DFT-HSE06 run on rock-salt SnTe in Fm-3m finished: computed lowest direct bandgap = 0.258 eV; vs lab value: band gap 0.3 eV (rock-salt, 0 K, direct)